Calculated properties

Within r2SCAN, monoclinic Cu3AuAg (No. 15) is found to have an avg. distance from Au to its 12 NNs of 2.704 Å and an avg. distance from Cu to its 12 NNs of 2.699 Å.
Nb3CuAu2Zn6 (Cmmm) was studied in r2SCAN, where its avg. distance from Au to its 12 NNs equals 2.758 Å.
orthorhombic Ni3Au3Pd2 (No. 21) was studied in r2SCAN, where its avg. distance from Au to its 12 NNs equals 2.744 Å.
Ag2AuCu2 (Cm) was studied in r2SCAN, where its avg. distance from Au to its 12 NNs equals 2.785 Å and its avg. distance from Ag to its 12 NNs equals 2.788 Å.